DFT results

formula	symmetry	system	theory	remark	result
reaction SiH3N(CH3)2* → N(CH3)2* + SiH3* on Si-terminated C54-TiSi2(111) precovered with 1.7 C6H6 per nm²	-	simulation cell of 1.82 nm² in the surface plane	harmonic transition-state theory on r2SCAN+rVV10//rev-vdW-DF2	the same calculation in rev-vdW-DF2 missed its lab check on clean surfaces' barriers; the barrier may be too high, as the path starts above the reactants' lowest state; may be too fast, as any rise to the separated fragments isn't counted	log10 of the forward rate constant in s⁻¹ (200 °C) 8.4; log10 of the forward rate constant in s⁻¹ (300 °C) 9.1; log10 of the forward rate constant in s⁻¹ (400 °C) 9.7
a Ge dangling bond (backed by two Ge and one O) near the interface of HfO2 on Ge(001)	-	0.4 Å into the Ge from interface 2, the lower (001) face of Ge against HfO2, total charge 0, reaction: Ge• + H2O → Ge-OH + H	r²SCAN	one path at one site in one model; the released atom ends up bonded, not free; may include a change elsewhere in the stack; the climb out of an intermediate well exceeds this barrier; more than one step, with one saddle converged; not checked against measurements	reverse barrier 0.24 eV
As substituting for the Si of a Si dangling bond with three N back-bonds near the interface of Si3N4 on the polar faces of GaN	-	a-Si3N4/GaN(000-1) N-face, interface 2, 5.1 Å into the a-Si3N4	TASK	one site in one model; the same calculation in HSE06 missed its lab check	transition level above valence band of GaN (0/-1) 2.36 eV; transition level above valence band of GaN (-1/-2) 3.00 eV
GaAlSb2	P-4m2	Si replacing Ga, atomically ordered alloy, each species in equilibrium with its pure elemental phase	r2SCAN+rVV10 with HSE06 band edges	not checked against measurements	formation energy with Fermi level in mid gap 1.08 eV; most stable charge with Fermi level in mid gap 1 e
the gas-phase dissociative electron attachment e⁻ + As(SMe)3 → As(SMe)2⁻ + SMe	-	-	B2GP-PLYP-D3(BJ)//ωB97X-D3(BJ)	not checked against measurements	thermochemical threshold energy at 0 K 0.74 eV
C	Fd-3m	Si on C's site next to interstitial H, net spin 1 μB at charge 0 and 0 μB at charge -1, in a metastable form at charge -1	HISS	the pair isn't bound at some charges; such values missed their lab check	relaxation energy (charge 0, from the geometry of charge -1) 0.18 eV; Huang Rhys factor (charge 0, from the geometry of charge -1) 1.7; effective phonon energy (charge 0, along the 0/-1 configuration coordinate) 105 meV; relaxation energy (charge -1, from the geometry of charge 0) 0.18 eV; Huang Rhys factor (charge -1, from the geometry of charge 0) 1.8; effective phonon energy (charge -1, along the 0/-1 configuration coordinate) 103 meV
elemental ruthenium	P63/mmc	randomly distributed substitutional Br on Ru sites, N_defects/N_sites = 3.1/100, static ions, directional average	r2SCAN + Kubo-Greenwood on PBEsol geometries	-	residual resistivity 30.8 μΩ cm; residual resistivity per defect concentration 9.9 μΩ cm per % of sites
SnS-type monolayer of SnGeTe2 (Ge and Te above, Sn and Te below)	-	after relaxation of an initially polar structure	GGA-PBEsol	not checked against measurements	effective charge of a metal atom over its polar displacement 6.6 e
aqueous conversion of [As(C2H4NO2)2(OH)] (seesaw, singlet, ligand bound by 2 amine N and 1 carboxyl O) to [AsO(C2H4NO2)(C2H5NO2)] (seesaw, singlet, ligand bound by 1 amine N and 2 carboxyl O, protonated at amine N)	-	balanced by liquid water; ligand, in any protonation state: glycinate	PBE0-D3(BJ)/SMD//B3LYP-D4 with no outer waters	not checked against measurements	standard Gibbs energy change at 25 °C -3.7 kJ/mol
iron monoaluminide	Pm-3m	tensile axis ∥ [111], all other σ_ij = 0	r²SCAN	a lower, probably false magnetic state was set aside; run without spin, though a magnetic state lies lower at the highest stress	transverse strain (along [1-10], at 15% tensile strain) -2.8 %
InP	F-43m	S on P's site at the perfect screw dislocation, Burgers vector 1/2⟨110⟩, line along ⟨110⟩, core structure: glide set, reconstructed with a double period, one defect per 16.7 Å of line	HSE06 on r2SCAN geometries	the same calculation in r2SCAN missed its lab check in Si; the core shifts or is rebuilt, so it depends on the defects' spacing	binding energy to the dislocation (positive if they attract, Fermi level 0.55 eV above the valence band) 0.42 eV; binding energy to the dislocation (positive if they attract, Fermi level 1.25 eV above the valence band) 0.74 eV
beta-trisilicon tetranitride	-	complex of H at an interstitial site and C replacing N, on N bonded to 3 Si at 1.74 Å on average, magnetization 1 μB per cell at charge -1 and 0 μB per cell at charge -2, not the lowest-energy form at charge -2	r²SCAN	one charge is never the lowest (negative U); the pair isn't bound at some charges; from an extrapolated curve; such barriers missed their lab check, and real ones can be far lower	Marcus capture barrier (electron capture at charge -1) 0.31 eV; classical capture barrier from the configuration-coordinate curves (hole capture at charge -2) 1.58 eV; Marcus capture barrier (hole capture at charge -2) 1.48 eV
niobium monophosphide	I41md	isolated [100] wire in vacuum, 1.71 nm in diameter,, wire stoichiometry Nb24P24, 48 atoms in the 1D unit cell	PBEsol on rescaled r2SCAN geometries	another spin state competes	largest atomic magnetic moment 0.40 μB; lowest atomic magnetic moment (negative if opposed to the largest) -0.13 μB; net sum of the atomic magnetic moments (per 48-atom cell) 1.27 μB
Th diffusion along the Σ9 (221)[1-10] symmetric tilt grain boundary in fcc Ir	-	-	GGA-PBEsol	the same calculation in r2SCAN missed its lab check	segregation energy from its most stable site in bulk Ir (negative if bound) -3.27 eV
AuSn	P63/mmc	structure type NiAs, shear plane (0001), shear direction [1-100], other σ_ij = 0	r²SCAN	not checked against measurements	engineering shear strain at the peak stress 13 %
reaction SiHCl3* → SiCl3* + H* on Ni-terminated δ-Ni2Si(100) (axes b < a < c) precovered with 13.4 Si per nm²	-	simulation cell of 1.05 nm² in the surface plane	RPBE//rev-vdW-DF2	the surface itself rearranges	reverse activation barrier from the separately adsorbed products 1.84 eV; energy of the transition state relative to the gas-phase reactant 0.85 eV
amorphous indium-zinc oxide (1:2 In:Zn)	-	Zn atom (neighbours O at 1.95, 1.97 and 2.04 Å; H at 1.71 Å; nearest metal Zn at 2.89 Å; 1.71 Å from the defect) at an O vacancy holding one H (charge -1; as H on metal; the missing O was bonded to 2 In and 2 Zn; nearest metals Zn at 1.9 Å, In at 2.1 Å, In at 2.3 Å, Zn at 2.7 Å and Zn at 3.2 Å)	r²SCAN	such values missed their lab check; a learned potential made the glass; it may ionize in a larger cell; metals trap two of the electrons, and in HSE06 such forms are almost never as stable as charge +1	quadrupole coupling C_Q of ⁶⁷Zn 23.2 MHz; field-gradient asymmetry η 0.61
adsorbed cyclo-C(CH2O)CHCHCHCH on the (100) surface of rhodium	-	-	r2SCAN+rVV10//rev-vdW-DF2	the same calculation in rev-vdW-DF2 missed its lab check	formation energy (against H2O(g), CH4(g) and H2(g)) 4.82 eV
Mg3CdTe4	P-43m	Ge on Mg's site, an ordered alloy	r2SCAN+rVV10 with HSE06 band edges	such peaks were too low in GaN	emission peak if radiative (electron capture at charge +1) 1.27 eV
octafluorocyclobutane adsorbed on GaN(0001), with OH on three in four of the top Ga atoms and H2O on the rest	-	coverage 0.95 per nm², intact	ωB97M-V//r2SCAN+rVV10	not checked against measurements; the slab has an unscreened polarization field; the surface is metastable, as it has a lower form	adsorption energy (negative if bound) -0.38 eV
amorphous gallium-zinc oxide (1:1 Ga:Zn)	-	O atom (bonded to 1 Ga and 2 Zn; 1.60 Å from the defect) at interstitial H (charge -1; as a hydroxyl; nearest metals Zn at 2.4 Å, Zn at 2.4 Å, Zn at 2.5 Å, Zn at 2.6 Å and Ga at 2.7 Å)	r²SCAN	such values missed their lab check; a learned potential made the glass; metals trap two of the electrons; includes a lasting rearrangement of the glass	quadrupole coupling C_Q of ¹⁷O 2.80 MHz; field-gradient asymmetry η 0.83
amorphous Ga2O3	-	O atom (bonded to 3 Ga at 1.79 to 1.94 Å), defect-free, quenched sample 8	LAK on r2SCAN geometries	such values missed their lab check; a learned potential made the glass	quadrupole coupling C_Q of ¹⁷O 4.38 MHz
α-aluminium oxide	-	complex of the O vacancy and Y replacing Al, charge +1, spin 1/2, about C1 symmetry, nucleus: O with 4 Al at 1.91 to 1.98 Å, 4.24 Å from the atom with the most spin	DD-PBE0 on HSE06 geometries	-	isotropic ¹⁷O hyperfine coupling a -24.4 MHz; axial ¹⁷O hyperfine coupling b (A∥ = a + 2b) -4.25 MHz; quadrupole coupling eQVzz/h of ¹⁷O 2.90 MHz; net spin on the atom (in its Voronoi cell) 0.033 electrons
c-elemental silicon	-	Bi–vacancy pair (E center), charge -1, spin 1, about C3v symmetry, nucleus: Si with 4 Si at 2.36 Å, 3.91 Å from the atom with the most spin, mean of 3 alike	HSE	the isotropic part lacks core polarization	isotropic ²⁹Si hyperfine coupling a -8.57 MHz; axial ²⁹Si hyperfine coupling b (A∥ = a + 2b) -1.44 MHz
niobium(IV) carbide	Fm-3m	O interstitial migration, resting state: O_C + kicked-out C	RPBE + harmonic transition-state theory on rescaled r2SCAN geometries and vibrations	not checked against measurements; most of the impurity would be trapped at vacancies, so a measured diffusivity would be lower; reaching this path from the most stable site may cost more	log10 of the diffusivity in m²/s (100 °C) -26.8; log10 of the diffusivity in m²/s (400 °C) -18.4; log10 of the diffusivity in m²/s (800 °C) -14.6; activation energy of diffusion (Arrhenius slope at 400 °C) 1.39 eV; log10 of the diffusion prefactor D0 in m²/s (400 °C) -8.0
uncoated wurtzite-phase ZnO (10-10)	-	ordered monolayer of the carboxylic acid C12H24O3 (R-COOH → RCOO* + H*, R = 11-hydroxyundecyl, H* on a surface anion), areal density 2.98 nm⁻², 1-molecule supercell	rev-vdW-DF2	this kind of calculation missed its lab check; such changes were mostly too negative	change in work function on coating (the step in the vacuum level, with no band bending) -0.70 eV
reactant complex of the gas-phase ligand exchange Ni(tmeda)Cl2 + Al(C2H5)3 → Ni(tmeda)(C2H5)Cl + Al(C2H5)2Cl	-	triplet; tmeda: tetramethylethylenediamine	ωB97M-V//ωB97X-D3(BJ)	not checked against measurements	enthalpy at 298 K relative to the separated reactants -91.5 kJ/mol
Ni(iPr-amd)2* → Ni(CH3CH(CH3)NC(CH3)NC(CH3)CH3)(iPr-amd)* + H* on Al/Ni-terminated NiAl(110) in the presence of 1.8 preadsorbed CH3CH(CH2)CH3 per nm²	-	1.64 nm² cell, iPr-amd: N,N'-diisopropylacetamidinate	harmonic transition-state theory on rev-vdW-DF2	this method missed its lab check on clean surfaces' barriers; any barrier to entering the layer is left out; may be too fast, as any rise to the separated fragments isn't counted	log10 of the reaction probability per collision from the gas (300 °C, if the layer doesn't block it) -3.6
amorphous gallium-zinc oxide (5:1 Ga:Zn)	-	Ga atom (bonded to 5 O; 3.74 Å from the defect) at interstitial H (charge +1; as a hydroxyl; nearest metals Ga at 2.5 Å, Ga at 2.5 Å, Ga at 2.8 Å, Zn at 3.1 Å and Zn at 3.3 Å)	r²SCAN	such values missed their lab check; a learned potential made the glass	quadrupole coupling C_Q of ⁷¹Ga -21.4 MHz; field-gradient asymmetry η 0.47
bare Co(0001)	-	surface Co atom (bonded to 9 Co, and to N of the adsorbate; 0.2 Å above the adsorbate-free surface's top heavy atom) beside intact adsorbed NF3, coverage 1.19 per nm²	r2SCAN ΔSCF on r2SCAN+rVV10 geometries	its lab check passed, but had no case like this; at best metastable, as a reacted form is lower; about the mean of a spin-split line	core-level Co 2p3/2 binding-energy shift (relative to the substrate's own line) -0.07 eV; initial-state part of the Co 2p3/2 shift (relative to the substrate's own line) -0.28 eV; final-state (screening) part of the Co 2p3/2 shift (relative to the substrate's own line) 0.21 eV
AbA–BcB–CaC–BcB–CaC–AbA-stacked 6-layer WS2 slab	-	stacking sequence read from the bottom up, capital letters denote anions	rev-vdW-DF2 with spin-orbit coupling	not checked against measurements	mean electrostatic potential at layer 2's atoms minus layer 1's (from the bottom) -51.7 mV; mean electrostatic potential at layer 3's atoms minus layer 2's (from the bottom) -59.6 mV; mean electrostatic potential at layer 4's atoms minus layer 3's (from the bottom) 59.2 mV; mean electrostatic potential at layer 5's atoms minus layer 4's (from the bottom) -60.3 mV; mean electrostatic potential at layer 6's atoms minus layer 5's (from the bottom) -68.4 mV
adsorbed Al(C2H5)Br on the Al-terminated ZrAl3(110) slab in the D0₂₃ structure	-	-	RPBE//rev-vdW-DF2	the same calculation in rev-vdW-DF2 missed its lab check	formation energy (against Al(s), HBr(g), CH4(g) and H2(g)) -0.18 eV